Calculated properties

Calculations on Sc2Ni2GaSi in C2/m with PET-OMat-S (machine-learned potential) yield an alloy formation enthalpy from the Imma parent compounds ScNiGa and ScNiSi of 9.910 meV per atom.

With MS-B86bl, we obtain for monoclinic Sc4Ni4GaSi3 in P2/m, #10 (remark: doubtful: it includes the strain energy of another functional's geometry) an alloy formation enthalpy from the Imma parent compounds ScNiGa and ScNiSi of 4.690 meV per atom.